Simulation summary

Crystal; Case; Functional; Remark; Electrostatic potential step (vacuum above minus below) [mV]; Out-of-plane 2D polarization (positive upward) [pC/m]
5-layer WS2 with AbA BcB AbA CaC AcA stacking; stacking listed bottom to top, anions in uppercase; HSE06-D3(BJ) on r²SCAN+rVV10 geometries; not checked against measurements; 50.8; 0.450